Calculated properties

HSE06+D3 gives CBr4 in I-42m a calculated minimum direct energy gap of 4.279 eV and a median optical transition energy of 10.58 eV. vdW-DF-cx predicts that monoclinic Ba2MnB2O6 in #12 (spin-restricted) (remark: doubtful: it includes the strain energy of another functional's geometry) has a total energy relative to the ferromagnetically initialized calculation of 2309 meV per Mn atom. HSE06 hybrid DFT gives triclinic CrWO4 in #2 a net magnetization of 0.50 μB per atom. DFT (PBEsol) gives triclinic MgCdCoAs2O8 in #1 (biaxial ε_∥ = +0.8%, (001) plane) (remark: doubtful) a CBM effective mass of 7.27 m0. HSE06 hybrid DFT predicts that tetragonal W2Ta3Ni in #123 has a mean density of states in a window of roughly ±0.2 eV centred on E_F of 0.668 states/eV per atom, a G_H of 87.17 GPa, a VRH Young's modulus of 233.5 GPa, a ν_VRH of 0.340, a longitudinal wave speed c_L in a polycrystal of 4.622 km s⁻¹ and a polycrystalline shear wave velocity of 2.278 km s⁻¹. r2SCAN meta-GGA predicts that tetragonal Mo3V2 in #123 (lattice fixed to that of Mo3Cr2) has a mean density of states in a window of roughly ±0.2 eV centred on E_F of 0.601 states/eV per atom. SCAN predicts that rhombohedral GaBN2 in #160 has a calculated minimum direct energy gap of 3.714 eV. BEEF-vdW gives C18H12N2S2 in P-1 (at 4 GPa) (remark: doubtful: it relaxed to a cell whose proportions differ from the given one's by over 8%) a calculated minimum direct energy gap of 0.625 eV.